DFT results

| formula | system | theory | remark | result |
|---|---|---|---|---|
| SiO2(0001) (α-quartz, 9.7 geminal SiOH/nm²) | etch step (*O)2SiF2 + NH3(g) → (*O)SiF2(NH2) + *OH (NH3 breaking the Si-O back bond), 1.44 nm² cell | r2SCAN+rVV10 | - | Si-N distance at the transition state (a bond that the reaction forms) 1.79 Å; O-H distance at the transition state (a bond that the reaction forms) 1.84 Å; N-H distance at the transition state (a bond that the reaction breaks) 1.03 Å; Si-O distance at the transition state (a bond that the reaction breaks) 2.72 Å |
| bare Ru(0001) | reaction SiMe2(NMe2)2 → SiMe2(NMe2)* + NMe2* (SiMe2(NMe2)2 = bis(dimethylamino)dimethylsilane), 1.01 nm² cell | r2SCAN+rVV10 | - | Si-N distance at the transition state (a bond that the reaction breaks) 2.13 Å; lower bound on the transition state's imaginary frequency 232 cm-1 |
| bare GaN(11-20) | reaction SiH4(g) → SiH3* + H* (dissociative adsorption; SiH3 goes to the N atom and H to the Ga atom) at two bonded surface atoms (bare Ga and bare N), 1.14 nm² cell | r2SCAN+rVV10 | - | Si-N distance at the transition state (a bond that the reaction forms) 1.93 Å; H-Ga distance at the transition state (a bond that the reaction forms) 2.13 Å; Si-H distance at the transition state (a bond that the reaction breaks) 1.58 Å; lower bound on the transition state's imaginary frequency 161 cm-1 |
| clean copper (100) surface | reaction SiMe3(NMe2) → SiMe3* + NMe2* (SiMe3(NMe2) = (dimethylamino)trimethylsilane), 1.01 nm² cell | r2SCAN+rVV10 | - | Si-N distance at the transition state (a bond that the reaction breaks) 2.33 Å; lower bound on the transition state's imaginary frequency 189 cm-1 |
| bare C54 TiSi2(001) surface | reaction SiMe2(NMe2)2 → SiMe2(NMe2)* + NMe2* (with further changes of bonds; SiMe2(NMe2)2 = bis(dimethylamino)dimethylsilane), 1.57 nm² cell | r2SCAN+rVV10 | other bonds change too; the slab has a lower form | Si-N distance at the transition state (a bond that the reaction breaks) 2.02 Å; lower bound on the transition state's imaginary frequency 44 cm-1; zero-point correction to the transition-state energy (relative to the separated reactants) 0.07 eV |
| amorphous Si3N4 with 4.3 F and 4.3 NH per nm² | reaction SiMe3(NMe2) → SiMe3* + NMe2* (opening one of the surface's Si-N bonds; SiMe3(NMe2) = (dimethylamino)trimethylsilane), 1.16 nm² cell | r2SCAN+rVV10 | one patch of a glass that a learned potential made; the saddle covers only part of the step; the slab has a lower form | Si-N distance at the transition state (a bond that the reaction forms, shorter of two) 1.90 Å; Si-N distance at the transition state (a bond that the reaction forms, longer of two) 1.97 Å; Si-N distance at the transition state (a bond that the reaction breaks, shorter of two) 1.87 Å; Si-N distance at the transition state (a bond that the reaction breaks, longer of two) 2.31 Å; lower bound on the transition state's imaginary frequency 113 cm-1 |
| clean tungsten (110) surface | reaction SiH2(NEt2)2 → SiH2(NEt2)* + NEt2* (SiH2(NEt2)2 = bis(diethylamino)silane), 1.13 nm² cell | r2SCAN+rVV10 | crowded by its periodic images | Si-N distance at the transition state (a bond that the reaction breaks) 2.49 Å; lower bound on the transition state's imaginary frequency 154 cm-1 |
| clean platinum (111) surface | reaction SiMe2(NMe2)2 → SiMe2(NMe2)* + NMe2* (SiMe2(NMe2)2 = bis(dimethylamino)dimethylsilane), 1.07 nm² cell | r2SCAN+rVV10 | its electronic state is in doubt | Si-N distance at the transition state (a bond that the reaction breaks) 2.31 Å; lower bound on the transition state's imaginary frequency 115 cm-1 |